## clean Si(001)-(2×1) surface, εxx = εyy = +3.0%, neutral Ge atom on Si's site, surface supercell of 2.51 nm²
HSE06-D3(BJ)//r2SCAN+rVV10 results
remark: r2SCAN+rVV10 missed its lab check
ΔE_seg (L9 → L2), <0 favourable: 0.00 eV